Crystal, Space group, Case, Theory, Remark, Result
RbSnAs, P3m1, -, hybrid DFT (HSE06), -, ΔH_f -0.4 eV atom⁻¹
Rb4LiH5, R-3m, -, DFT (r2SCAN), -, "frequency of the lowest Γ-point optical mode (negative values denote imaginary frequencies) -252.0 1/cm; orientationally averaged electronic relative permittivity ε_r,∞ 2.822; n_∞ (orientational average) 1.680; birefringence (n_e − n_o) -0.007"
La4Se3O4, Amm2, "biaxial ε_∥ = -1.6%, (010) plane", DFT (r2SCAN), without LO-TO splitting, highest optical phonon frequency at Γ 486 1/cm
W2RuNi, P4/mmm, -, TM, -, ΔH_f 0.0 eV atom⁻¹
Ca3Cd2As4, C2/m, -, DFT (LDA), -, computed E_g 0.0 eV
Ag2ZnSnSe3S, Cm, -, PET-MAD-S 1.6 (machine-learned potential), -, compression modulus 51 GPa
NbMoN, P4/nmm, "biaxial ε_∥ = -1%, (001) plane", DFT (LDA), -, density of states within about 0.2 eV of the Fermi energy 0.290 states/eV per atom; ΔE vs. the undeformed cell 5.622 meV atom⁻¹; mean in-plane stress (negative in compression) -7.457 GPa
In2Ga3AlAs6, P-4m2, -, hybrid DFT (HSE06), -, computed lowest direct band-gap energy E_dir 1.031 eV
MgO2, Pa-3, -, PET-OMAD-S (machine-learned potential), -, compression modulus 131 GPa
SrMg2TeO6, R-3, at 7.5 GPa, DFT-PBEsol, -, computed E_g 3.4 eV
AuCdAlTe3, Cm, -, HISS, -, computed E_g 1.1 eV
BaWF6, R-3m, -, r2SCAN+SOC, "doubtful: a missing or small moment may come from starting with too little spin, or none", ΔH_f -3.1 eV atom⁻¹
Mn2CoGe, F-43m, under +4.5% shear between [110] and [001], PBEsol+DMFT, -, maximum long-time d-shell magnetic moment in the paramagnetic phase 3.324 μB; largest instantaneous d-shell moment m_inst 3.527 μB
NaMgAgF6, P312, -, SevenNet-l3i5 (machine-learned potential), -, volume per atom 14 Å³ per atom
VMoSi2Ge2, Cm, -, PET-OMat-S (machine-learned potential), -, aggregate shear-wave velocity V_S 4.324 km/s; Debye temperature from elastic wave velocities 586.8 K
Hf5InPt4, C2/m, -, DFT (r2SCAN), -, compression modulus 139 GPa
W3TiC2Si2, P3m1, -, DFT-PBEsol, -, ΔH_f -0.3 eV atom⁻¹
CdPdNiIn, F-43m, -, SevenNet-l3i5 (machine-learned potential), -, volume per atom 17 Å³ per atom
InGa4P5, R3m, -, r2SCAN+SOC, doubtful: it includes the strain energy of another functional's geometry, ΔH_f -0.5 eV atom⁻¹
XeF2, I4/mmm, at 2 GPa, HSE06+D3, -, computed lowest direct band-gap energy E_dir 4.396 eV
AuAg4In, P2/m, -, DFT-PBEsol, -, volume per atom 17 Å³ per atom
CuGaSi2O6, R32, -, hybrid DFT (HSE06), -, volume per atom 8 Å³ per atom
BaNiCuSi, P6_3mc, -, DFT (r2SCAN), -, intrinsic resistivity at 300 K 18 μΩ cm
Na2YBiTe3Se, Pm, -, hybrid DFT (HSE06), -, mean separation ⟨d⟩ between selenium and its 6 closest neighbors 3.047 Å; mean separation ⟨d⟩ between tellurium and its 6 closest neighbors 3.176 Å
Ti3CoRh2, P4/mmm, -, DFT-PBEsol, -, aggregate shear-wave velocity V_S 2.701 km/s; Debye temperature from elastic wave velocities 377.1 K
B4P3N, Imm2, "biaxial ε_∥ = +2%, (010) plane", GFN1-xTB (tight binding), without LO-TO splitting, highest optical phonon frequency at Γ 969 1/cm
Ge3InGaTe6, R3m, -, rVV10, without LO-TO splitting, highest optical phonon frequency at Γ 178 1/cm
Ni4GeSi, P4/mmm, -, MACE-MPA-0 (machine-learned potential), doubtful: it relaxed to a cell whose proportions differ from the given one's by over 8%; without LO-TO splitting, highest optical phonon frequency at Γ 359 1/cm
Hf2Ti2O, P4/mmm, under uniaxial strain of +1% in the [110] direction, PET-OMAD-S (machine-learned potential), without LO-TO splitting, highest optical phonon frequency at Γ 488 1/cm
Mo4As7P, P3m1, -, DFT-PBEsol, -, ΔH_f -0.2 eV atom⁻¹
IrCoGe4, P4/mmm, -, vdW-DF3-opt2, -, density of states within about 0.4 eV of the Fermi energy 0.453 states/eV per atom
Fe2C, I4/mcm, at the lattice parameters of Fe2B, WC, -, density of states within about 0.2 eV of the Fermi energy 0.768 states/eV per atom; electron spin polarization in an energy window around E_F -37.37 %; highest spin moment of any atom 1.998 μB